Computed values

With GW (G₀W₀@r²SCAN), we obtain for Ga4AlP3As2 [Imm2] a calculated band gap of 1.90 eV.
Calculations on Rh2O3(II)-type gallia (+1% uniaxial strain along [001]) with evGW0@PBEsol yield a calculated band gap of 4.48 eV. In the lab, unstrained Ga2O3 (C2/m) shows a band gap of 4.87 eV (single crystal).
With r2SCAN meta-GGA, we obtain for the rhenium cobalt boride ReCoB2 [Amm2, no. 38] a calculated band gap of 0.00 eV.
Calculations on V5NbC2N4 [Amm2, no. 38] with SCAN+rVV10 yield a calculated band gap of 0.00 eV.